Formula  Space group  Case  Method  Remark  Calculated widest gap near the Fermi level [eV]
Cs2UBr6  Fm-3m  Ta substituting for U, 1 in 4  Hartree-Fock  doubtful  9.559